* amorphous HfO2 with 6.7 OH per nm², surface Hf atom (bonded to 6 O, and to O of the adsorbate; 3.1 Å below the adsorbate-free surface's top heavy atom) beside reacted hexafluoroacetylacetone (enol) (split into C5HF6O2 (on Hf) and H (on O)), coverage 0.84 per nm²: PBEsol ΔSCF on r2SCAN+rVV10 geometries (remark: its lab check passed, but had no case like this; one small patch, and a learned potential made the glass; other products may be lower; less sure for a transition metal in a compound) ΔBE(Hf 4f7/2) vs. the substrate peak 0.59 eV